r²SCAN+rVV10 with HSE06 band edges run on cubic YNiSb(110) grown on cubic Ca₂Nb₂O₇(110) finished: valence offset (film less substrate) = 2.86 eV, conduction offset (film less substrate) = 0.332 eV
r²SCAN+rVV10 run on Nb(110) deposited on polar orthorhombic hafnia-type HfO₂(210) finished: spacing = 1.49 Å
HSE06 with spin–orbit coupling run on Al0.875Ga0.125P0.6875Sb0.3125/GaAs0.0625P0.9375 on AlAs0.4375P0.5625(001) finished: electron barrier from the first layer into the second = 0.283 eV, hole barrier from the first layer into the second = 0.408 eV, calculated first layer's gap = 1.21 eV, calculated second layer's gap = 1.90 eV
HSE06 run on tetragonal Zn₂GeS₄ (I-4, No. 82) finished: calculated band gap = 3.11 eV